* Y2ZrZn3 (P-3m1), (10-10) surface, 12.6 Å film: HISS vacuum work function 3.13 eV
* TiIrO4(110) (I41md, #109), 4.6 Å film: r2SCAN+rVV10 vacuum work function 6.48 eV
* Y3AlN (Cmcm), (110) surface, 10.2 Å film: DFT-HSE06 vacuum work function 2.77 eV
* Pd2Al(001) (Pnma, #62), 7.8 Å film: mTASK vacuum work function 4.00 eV
* Sc3CuAl2, (101) film, about 12 Å thick ({310} on the underlying cubic axes): DFT-r2SCAN vacuum work function 3.50 eV
* Ba5AuAg4(110) (P4/mmm, #123), 11.3 Å film: mBEEF vacuum work function 2.34 eV
* In2PSb (P-3m1), (10-10) surface, 6.9 Å film: DFT-HSE06 vacuum work function 4.02 eV
* Hf3RuZn2, (110) slab, about 9 Å thick, with Mn for the outermost Ru: DFT-PBEsol vacuum work function 4.30 eV
* La2Cu2O5(010) (Pbam, #55), 10.4 Å film: DFT-PBEsol vacuum work function 4.24 eV
* Ti5Co6Ni (Immm), (001) surface, 11.8 Å film: DFT-r2SCAN vacuum work function 4.46 eV
* Ti2Pd2Sn(10-11) (R-3m, #166), 3.7 Å film: DFT-r2SCAN vacuum work function 3.80 eV
* AgIn2Sn2(100) (I4mm, #107), 13.0 Å film: DFT-HSE06 vacuum work function 4.01 eV